Simulation summary

Q: What does DFT (r2SCAN) give for a neutral vacancy on the carbon sublattice (VC) in β-silicon carbide (54 atoms/cell) (remark: doubtful: the moment doesn't fit the electron count, so bands are partly filled on this k-mesh)?
A: The total spin magnetic moment of the cell is 0.841 μB and the maximum site-projected spin moment is 0.066 μB.

Q: What does LDA+U give for a neutral vacancy on the titanium sublattice (VTi) (site 2 of 2) in hexagonal BTO (30 atoms/cell) (remark: doubtful)?
A: The total spin magnetic moment of the cell is 4 μB and the maximum site-projected spin moment is 0.361 μB.